Simulation summary

According to BEEF-vdW, a 2D slab of lead(II) oxide [Pnma, no. 62] (2 monolayers) has an ionization potential of 4.84 eV.
According to HSE12s, a sheet of In4Se3S [P2/m] (2 layers) has an ionization potential of 6.29 eV.
According to LDA, a (11-20) thin film of MgCu2Se2 (around 8 Å in thickness, indices relative to the ordered structure's axes) has an ionization potential of 5.05 eV.
According to HSE06, a (110) thin film of Cd2ZnSe3 (~8 Å thick ({21-30} of the parent hexagonal lattice), outermost Se replaced by Te) has an ionization potential of 6.25 eV.
According to r2SCAN, the (100) surface of SnPtO4 [Cmmm] (13.1 Å film) has an ionization potential of 7.08 eV.
According to r2SCAN, a 2D slab of ScSiSe3 has an ionization potential of 6.52 eV.
At the HSE06 level, the (100) surface of K3OBr [P4/mbm] (18.2 Å film) shows an ionization potential of 2.22 eV.
At the N12-SX level, a (010) slab of Ga2AlP2Sb [Cm, no. 8] (4.0-Å-thick slab) shows an ionization potential of 5.73 eV.
According to HISS, a (11-20) slab of CoOsF6 [R-3, no. 148] (10.4-Å-thick slab) has an ionization potential of 8.84 eV.
According to PBEsol, a (110) slab of Ag2SiAs2 [I-42d, no. 122] (12.0-Å-thick slab) has an ionization potential of 5.05 eV.
According to HSE06, a 2D slab of Pt2SSe2Te [P2_1, no. 4] (4 monolayers) (remark: doubtful) has an ionization potential of 6.17 eV.
According to HSE06, a (11-20) slab of Ti2Fe3Sb2 [R3m, no. 160] (6.3-Å-thick slab) has an ionization potential of 4.35 eV.